DFT results

At the r²SCAN + T-matrix and Boltzmann transport level, Si_i in AlSb (q = +2, defect density 1×10²⁰ cm⁻³, without phonon-carrier scattering) (remark: this method missed its lab check on dopants that give free carriers; the defect's scattering is probably a little low) shows a reduction of the lattice thermal conductivity at 300 K of 58 % and an added thermal resistivity at 300 K of 22 m K/kW.
At the HSE06 (partly with r²SCAN force constants) + T-matrix and Boltzmann transport level, Fe_In in bixbyite In2O3 (In(S6) site, +1 charge state, 4 unpaired electrons, without free-carrier scattering, defect density 1×10^20 cm^-3) (remark: the same calculation in r2SCAN missed its lab check on dopants that give free carriers; the defect's scattering is probably a little low; leaves out scattering by the defect's spin or reorientation; the change in the bonds probably reaches beyond the atoms calculated) shows a reduction of the lattice thermal conductivity at 300 K of 8.5 % and an added thermal resistivity at 300 K of 7.3 m K/kW.
According to PBEsol (partly with r²SCAN force constants) + T-matrix and Boltzmann transport, Cu_i in Si (charge state q = 0, spin S = 1/2, defect density 1×10²⁰ cm⁻³) (remark: the same calculation in r2SCAN missed its lab check; leaves out scattering by the defect's spin or reorientation; sensitive to a small gap between the defect's levels) has a reduction of the lattice thermal conductivity at 300 K of 51 % and an added thermal resistivity at 300 K of 7.8 m K/kW.
At the HSE06 (partly with r²SCAN force constants) + T-matrix and Boltzmann transport level, Se_O in monoclinic HfO2 (O site with CN = 3, charge 0, relaxed off-site Se, defect conc. 1E20/cm³, directional avg.) (remark: the same calculation in r2SCAN missed its lab check; the host's anharmonic force constants fit less well than usual) shows a reduction of the lattice thermal conductivity at 300 K of 21 % and an added thermal resistivity at 300 K of 20 m K/kW.
At the HSE06 (partly with r²SCAN force constants) + T-matrix and Boltzmann transport level, Mg_C in 3C-SiC in F-43m, No. 216 (charge state +1, 1 unpaired electron, off-center Mg, resembling a vacancy-interstitial pair, phonon-carrier scattering neglected, defect concentration 1×10²⁰ cm⁻³) (remark: the same calculation in r2SCAN missed its lab check on dopants that give free carriers; the defect's scattering is probably a little low; leaves out scattering by the defect's spin or reorientation; may not be converged in the phonon mesh; rough, as its electronic state depends on the k-points) shows a reduction of the lattice thermal conductivity at 300 K of 71 % and an added thermal resistivity at 300 K of 4.5 m K/kW.
At the HSE06 (partly with r²SCAN force constants) + T-matrix and Boltzmann transport level, Al_i in GaN (charge state +1, free-carrier scattering neglected, defect concentration 1 × 10²⁰ cm⁻³, directionally averaged) (remark: the same calculation in r2SCAN missed its lab check on dopants that give free carriers; the defect's scattering is probably a little low; rough, as an atom is too loosely held to be harmonic) shows a reduction of the lattice thermal conductivity at 300 K of 64 % and an added thermal resistivity at 300 K of 7.3 m K/kW.